Computed values

| Crystal | Case | Functional | Remark | Result |
|---|---|---|---|---|
| the aqueous equilibrium [Co(OH)2(H2O)4] ⇌ [Co(OH)3(H2O)2]⁻ + H2O + H⁺ | - | r²SCAN-D4/SMD//B3LYP-D4 with 12 explicit outer waters | the same calculation in ωB97M-V/SMD missed its lab check; the method's mean absolute error on like measurements is 2.6 log units | pKa at 25 °C 8.3 |
| amorphous SiO2 with 4.1 OH per nm² | (tert-butyl)(dimethylamino)dimethylsilane adsorbed, 1.45 nm² cell | optB88-vdW//r²SCAN+rVV10 | not checked against measurements; one patch of a glass that a learned potential made; the slab has a lower form | molecular adsorption energy (negative if bound) -1.28 eV |